Calculated properties

alpha-cristobalite SiO2 by PBE → relative energy vs. the C2221 polymorph -0.48 meV per atom